First-principles data

| crystal | system | method | bond length between tellurium and the ligand's alcohol O [angstrom] | minimum Te–OH bond distance [angstrom] | d_max(Te–OH) [angstrom] |
|---|---|---|---|---|---|
| [Te(C4H2O6)(OH)4]²⁻(aq) | octahedral, singlet, ligand bound by 2 alcohol O; ligand, in any protonation state: L-tartrate | B3LYP-D4/C-PCM with no outer waters | 2.016 | 1.949 | 1.964 |